Simulation summary

DFT (r2SCAN) predicts that C at the Σ7 symmetric tilt grain boundary of bcc Mo with boundary plane (321) and tilt axis [-111] (most stable site, one solute atom per 0.93 nm²) has a shortest C-Mo distance from the solute of 2.07 Å, a Bader charge of the C solute of -1.47 e and a Voronoi volume of the C solute of 11.3 Å³.